Simulation summary

Crystal	Space group	Theory	Result
AgBaFeP	P4/nmm	r2SCAN meta-GGA	(ρλ)_max (worst transport axis) 66.2 ×10⁻¹⁶ Ω m²
CaNiSb	Pnma	r2SCAN meta-GGA	(ρλ)_max (worst transport axis) 29.6 ×10⁻¹⁶ Ω m²
CaY2Sc	P4/mmm	r2SCAN meta-GGA	(ρλ)_max (worst transport axis) 68.4 ×10⁻¹⁶ Ω m²
Sr3CuFe2O9	P-3m1	r2SCAN+U	(ρλ)_max (worst transport axis) 19.7 ×10⁻¹⁶ Ω m²; current spin polarization 66 %
Ca4InSn3	Pmm2	r2SCAN meta-GGA	(ρλ)_max (worst transport axis) 230 ×10⁻¹⁶ Ω m²
Mg2Si2SrZn2	R-3m	r2SCAN meta-GGA	(ρλ)_max (worst transport axis) 72.7 ×10⁻¹⁶ Ω m²
CuMg4Pt2	R-3m	r2SCAN meta-GGA	(ρλ)_max (worst transport axis) 16.3 ×10⁻¹⁶ Ω m²
BaSrPt	C2/m	r2SCAN+rVV10	(ρλ)_max (worst transport axis) 44.7 ×10⁻¹⁶ Ω m²